{"compound": "Al10AsP7Sb2", "space_group": "Pm", "method": "r²SCAN-L", "remark": "doubtful: it includes the strain energy of another functional's geometry", "energy relative to the composition-weighted average of Al5As4Sb and Al5P4Sb in their R-3m forms [meV per atom]": 3.628}